DFT results

Q: What does DFT (LDA) give for (Zn, Si)-codoped w-AlN with Zn on 8.33% and Si on 8.33% of cation sites ((0001)-oriented film at -1% epitaxial strain, biaxial, one Al₄₀Zn₄Si₄N₄₈ special quasirandom structure, uniform switching through the hexagonal layered (h-BN-type) phase) (remark: not checked against measurements)?
A: The switching barrier is 503.3 meV per formula unit, the energy of the reversed state relative to the start, with the dopants left in place is 0.6 meV per formula unit and the spontaneous polarization (half the charge switched along c) is 142.7 μC/cm².

Task: estimate the B2GP-PLYP-D3(BJ)//ωB97X-D3(BJ) result for the reaction CoCl(CO)(g) + e⁻ → Co(CO)⁺(g) + Cl(g) + 2e⁻ (remark: not checked against measurements).
Answer: thermochemical threshold energy at 0 K 11.55 eV

Task: estimate the r²SCAN on r²SCAN+rVV10 geometries result for one CH4 molecule in SiO₂ (amorphous) (diffusion bottleneck of a single cell, in an Si8O8 ring, centered 2.02 Å from the closest atom of the guest-free glass, closest contact d(H–O) = 2.14 Å) (remark: not checked against measurements; a learned potential made the glass).
Answer: barrier to permeation (highest point of the easiest path through the glass, relative to the free gas) 1.71 eV and barrier to diffusion (highest point of the easiest path through the glass, relative to the lowest site) 1.79 eV

Q: What does CCSD(T)//ωB97X-D3(BJ) give for the gas-phase dissociative ionization e⁻ + SiH(OH)2 → Si(OH)2 + H⁺ + 2 e⁻ (remark: not checked against measurements)?
A: The thermochemical threshold energy at 0 K is 15.30 eV.

Task: estimate the r²SCAN+rVV10 result for MoF6 adsorbed on a-Al₂O₃ (F coverage: 7.2 nm⁻²) (supercell area of 1.11 nm²) (remark: a lower, reacted state exists; includes a rearrangement of the surface; one patch of a glass that a learned potential made; the slab has a lower form).
Answer: shortest distance from the molecule's F to the surface's Al 1.74 Å, shortest distance from the molecule's Mo to the surface's O 1.87 Å, elongation of the molecule's most stretched Mo-F bond on adsorption 18 % and net Bader charge of the adsorbed molecule -0.55 e

Task: estimate the rev-vdW-DF2 result for Pt single atom + V_S(top) + V_S(bottom), same column, in free-standing 1H-TaS₂ monolayer (remark: not checked against measurements; leaving the opening costs more).
Answer: barrier to pass through the sheet from where it lands 1.07 eV

Task: estimate the ωB97M-V//r²SCAN+rVV10 result for B₂H₆ on Si(111) terminated by one CH₃ group per surface Si atom (molecular adsorbate, areal density 0.87 nm⁻²) (remark: not checked against measurements).
Answer: adsorption energy (negative if bound) -0.21 eV

Task: estimate the ωB97M-V//ωB97X-D3(BJ) result for the gas-phase dissociation TeO⁻ → Te⁻ + O (remark: not checked against measurements).
Answer: dissociation energy at 0 K 3.40 eV